Simulation summary

Compound	Symmetry	Case	Functional	net magnetic moment μ [μB/atom]
RuSeF	P3m1	on the lattice of RuSF	r2SCAN	0.33